Simulation summary

We ran rev-vdW-DF2 with spin-orbit coupling on a 3-layer stack of InSe in AbbA BccB AbbA stacking (stacking read from the bottom up, capitals denote anions, electrostatically doped in a symmetric double-gate geometry, carrier temperature 300 K, ions clamped) (remark: not checked against measurements) and found that its fractional carrier population of layer 1 from the bottom at a p-type doping of 0.3×10¹³ cm⁻² is 0.27, its fractional carrier population of layer 2 from the bottom at a p-type doping of 0.3×10¹³ cm⁻² is 0.47, its fractional carrier population of layer 3 from the bottom at a p-type doping of 0.3×10¹³ cm⁻² is 0.27, its fraction of carriers in layer 1 from the bottom at an electron density of 0.3×10¹³ cm⁻² is 0.32, its fraction of carriers in layer 2 from the bottom at an electron density of 0.3×10¹³ cm⁻² is 0.37 and its fraction of carriers in layer 3 from the bottom at an electron density of 0.3×10¹³ cm⁻² is 0.32.

We ran rev-vdW-DF2 with spin-orbit coupling on a 3-layer-thick MoSe2 nanosheet in AbA/BcB/CaC registry (stacking read from the bottom up, capitals denote anions, electrostatically doped in a symmetric double-gate geometry, carrier temperature 300 K, ions clamped) (remark: not checked against measurements) and found that its fractional carrier population of layer 1 from the bottom at a p-type doping of 0.3×10¹³ cm⁻² is 0.14, its fractional carrier population of layer 2 from the bottom at a p-type doping of 0.3×10¹³ cm⁻² is 0.57, its fractional carrier population of layer 3 from the bottom at a p-type doping of 0.3×10¹³ cm⁻² is 0.29, its fraction of carriers in layer 1 from the bottom at an electron density of 0.3×10¹³ cm⁻² is 0.38, its fraction of carriers in layer 2 from the bottom at an electron density of 0.3×10¹³ cm⁻² is 0.45 and its fraction of carriers in layer 3 from the bottom at an electron density of 0.3×10¹³ cm⁻² is 0.17.